Sn2Au2MgLu (space group P-4m2, No. 115) by r²SCAN => second-largest principal plasma energy ħω_p as a fraction of the largest 1, flat-surface solar absorptance 52 %, visible light transmittance of a film 10 nm thick 25 %, plasmonic quality factor −ε1/ε2 at 633 nm 0.00, optical reflectance for 633 nm light 41 %, reflectance difference between polarizations at 633 nm 3 points
Be5P4F10 (space group P-4m2, No. 115) by TASK => computed difference between the minimum direct gap and the fundamental gap with the TASK functional 0.07 eV
RbCa2Y3In2Te8 (space group C2/m) by r²SCAN => theoretical density 5.05 g/cm3, energy relative to competing phases 38 meV atom⁻¹, cohesive energy (E_coh) 3.96 eV/atom
Zn3Mo (space group Pm-3m, No. 221) by r²SCAN => intrinsic resistivity at 300 K 9 μΩ cm
HgSiN2 (space group I-42d) by r²SCAN => total magnetic moment per atom 0.0 μ_B/atom
half-Heusler AgMgSb by r²SCAN => r2SCAN resistivity of a square wire of width 8 nm at 300 K 82.3 μΩ cm
AlNdO3 perovskite (space group R-3c, No. 167) by the Bethe-Salpeter equation (on r²SCAN's bands) => lowest singlet exciton binding energy from the Bethe–Salpeter equation 0.378 eV, energy difference ΔE between the first non-dark singlet state and the lowest singlet state 378 meV, energy of the lowest singlet exciton relative to the lowest triplet 27.8 meV
half-Heusler PtMgSb (space group F-43m, No. 216) by r²SCAN => volume 21 Å³/atom
ScIn2Ga3O9 (space group P63cm), temperature: 300, mass of: Sc, mass: 114.8 by Boltzmann equation in r²SCAN, with Sc's mass set to 114.8 => coherence fraction κC/(κP + κC) at 300 K from r2SCAN BTE calculations with one element's mass modified 6.14 %, 4-phonon to total scattering rate ratio τ_4ph⁻¹/τ_tot⁻¹ for heat-carrying modes with one element's mass rescaled (phonon BTE, r2SCAN, 300 K) 5.3 %, phonon mean free path at 50% cumulative lattice thermal conductivity at 300 K (BTE, r2SCAN, one element's mass changed) 76.8 nm, r2SCAN phonon thermal conductivity in the a direction at 300 K from Boltzmann transport theory with one element's mass artificially altered 12.29 W/mK, κL along b at 300 K (r2SCAN, phonon BTE, modified mass for one element) 12.29 W/mK, κL along c at 300 K (r2SCAN BTE, mass of one atomic species changed) 12.74 W/mK
ordered Cd0.75Zn0.25Se (space group P-43m, No. 215) by r²SCAN+rVV10 => theoretical density 5.57 g/cm3, energy relative to competing phases 9 meV atom⁻¹, cohesive energy (E_coh) 2.80 eV/atom
Ta7Ti (space group R-3m, No. 166) by PBEsol => shear modulus of elasticity 59 GPa, elastic modulus 161 GPa
BiSnCs (space group Cmc2_1, No. 36) by r²SCAN => formation enthalpy -0.4 eV/atom